Calculated properties

## CrFe4Rh in No. 216, +2.25% biaxial strain in the (001) plane
vdW-DF2 results
remark: doubtful
magnetic moment per atom: 0.88 μB/atom

## V2ReS6 in No. 8, on the lattice of Ta2ReS6
HSE06+D3(BJ) results
electronic DOS in a window of about ±0.2 eV centered on the Fermi energy: 0.306 states/eV per atom

## Rb3NaAu2As2 in No. 6
HSE results
crystal density: 5.404 g/cm³
average nearest-neighbour interatomic distance: 2.937 Å
length of lattice vector a: 6.474 Å
lattice parameter b: 6.288 Å
c: 6.417 Å
cell angle beta (conventional cell): 104.5 °

## Ca2TiSnPN3 in Pm
GGA-PBEsol results
E_form: -0.84 eV per atom

## CuGeOS in No. 129
r2SCAN+rVV10 results
E_form: -0.57 eV per atom

## NbNi7 in No. 187
r²SCAN results
lowest Γ-point phonon frequency excluding acoustic modes (imaginary reported as negative): 119.0 cm⁻¹

## In3PAs2 in No. 44, +0.8% biaxial strain in the (001) plane
GGA-PBEsol results
strain energy per atom: 0.757 meV atom⁻¹
average in-plane normal stress (+ tensile, − compressive): 0.572 GPa

## Mn2PbAl in No. 123
MACE-MPA-0 (machine-learned potential) results
remark: doubtful: it relaxed to a cell whose proportions differ from the given one's by over 8%
E_form: 0.19 eV per atom